Calculated properties

aqueous cleavage of the Al-N bond of Al(OH)2(H2O)-NHAl(OH)2(H2O) (a cluster model of AlN) by H2O2 (keeping its O-O bond), microsolvated by 3 extra waters, 1 mol/L etchant, metal binds the entering ligand first | PBE0-D3(BJ)/SMD//B3LYP-D4 (remark: this method missed its lab check; includes the metal's uptake of water; the metal may hold too few waters; forms with a further bridge, which can be much lower, were left out) | G(product complex) − G(separated reactants) at 25 °C: -27.8 kJ mol⁻¹